First-principles data

compound & system & functional & surface energy of the easiest face's lowest-energy termination at the highest allowed platinum chemical potential [J m⁻²] & electron work function of the most easily formed surface with its most stable termination in the platinum-rich limit [eV] \\
\hline
L12 Pt$_{3}$Sn & rich: Pt & DFT (r2SCAN) & 1.38 & 5.21 \\